{"formula": "Zn4MgSeTe4", "sg": "R3m", "case": "4 GPa", "xc": "DFT (r2SCAN)", "remark": "without LO-TO splitting", "top optical phonon [cm⁻¹]": 326}
{"formula": "Al2AgCuCo4", "sg": "Cmmm", "case": "ε_biax = +4.5% in the (001) plane", "xc": "hybrid DFT (HSE06)", "remark": "doubtful: the run may have ended in a false, metastable or unconverged electronic or spin state; without LO-TO splitting", "top optical phonon [cm⁻¹]": 500}